Compound; Symmetry; System; Method; Remark; Highest phonon wavenumber at q = 0 (without LO–TO splitting) [cm⁻¹]
Co4N; Pm-3m; +3% biaxial strain in the (111) plane; PBEsol; without LO-TO splitting; 620